Calculated properties

* amorphous 1:2:1 indium-gallium-zinc oxide, O atom (bonded to 1 In, 1 Ga and 1 Zn; to 2 In, 1 Ga and 1 Zn without the defect; 2.78 Å from the defect) at an O vacancy (charge +2; the missing O was bonded to 1 In, 1 Ga and 1 Zn; nearest metals Zn at 2.1 Å, Ga at 2.7 Å, In at 2.9 Å, Zn at 3.4 Å and Ga at 3.5 Å): DFT (r2SCAN) (remark: such values missed their lab check; a learned potential made the glass; includes a lasting rearrangement of the glass) ¹⁷O C_Q -2.80 MHz, EFG tensor asymmetry 0.66
* gaseous BN, name: boron mononitride: binary-encounter-Bethe (BEB) theory on Hartree-Fock orbitals with an ωB97M-V threshold (remark: not checked against measurements) electron-impact TICS at 12 eV 0.0278 Å², electron-impact TICS at 15 eV 0.391 Å², electron-impact TICS at 20 eV 1.22 Å², electron-impact TICS at 30 eV 2.32 Å², electron-impact TICS at 50 eV 3.24 Å², electron-impact TICS at 70 eV 3.45 Å²